Within r2SCAN+rVV10, initially bare Si0.5Ge0.5(100), with buckled dimers (p(2×2)), after adsorbing 13.1 F per nm² (surface area of 1.23 nm² per cell) (remark: a rebuilt layer, which a real surface needn't reach; from a provisional projection; one random arrangement of the alloy) is found to have a mean ICOHP of the intact back bonds to Ge, Si before the modification (surface Ge bonded to 1 F of the added atoms) of -4.65 eV and a mean ICOHP of the intact back bonds to Ge, Si after the modification (surface Ge bonded to 1 F of the added atoms) of -5.61 eV.